Calculated properties

Task: estimate the r²SCAN+rVV10 result for CaHf$_3$S$_6$ [R$\bar{3}$].
Answer: Drude plasma frequency for E ∥ b 4.17 eV, plasma energy along the c direction 0.45 eV and largest principal value of the plasma frequency tensor 4.17 eV